Computed values

## (120) twin–matrix interface in NiSi (structure type MnP)
DFT-r2SCAN results
closest Ni-Ni approach: 2.35 angstrom
nearest-neighbor Ni-Si distance (shortest): 2.22 angstrom
closest Si-Si approach: 2.50 angstrom

## nickel (Ni) (space group No. 225), under (111)[11-2] shear, all other stress components relaxed
DFT-PBEsol results
smallest nickel–nickel separation at maximum stress between atoms that were neighbours at zero strain: 2.41 angstrom
longest Ni–Ni bond length at peak stress (bonds as defined in the unstrained crystal): 2.62 angstrom

## nickel monoaluminide (NiAl) (space group No. 221), constant hydrostatic P = 8 GPa, tension ∥ [100], other σ_ij relaxed, σ and ε referenced to the state under P alone
DFT-r2SCAN results
remark: past the first instability in r2SCAN
smallest nickel–nickel separation at maximum stress between atoms that were neighbours at zero strain: 2.47 angstrom
longest Ni–Ni bond length at peak stress (bonds as defined in the unstrained crystal): 4.58 angstrom
smallest aluminum–aluminum separation at maximum stress between atoms that were neighbours at zero strain: 2.47 angstrom
longest Al–Al bond length at peak stress (bonds as defined in the unstrained crystal): 4.58 angstrom
smallest nickel–aluminum separation at maximum stress between atoms that were neighbours at zero strain: 2.88 angstrom
max. Ni-Al interatomic distance at max. stress (zero-strain neighbor list): 2.88 angstrom

## the Σ9 (114)[1-10] symmetric tilt grain boundary in fluorite NiSi2
DFT-r2SCAN results
remark: a lower structure may exist
closest Ni-Ni approach: 2.52 angstrom
nearest-neighbor Ni-Si distance (shortest): 2.21 angstrom
closest Si-Si approach: 2.31 angstrom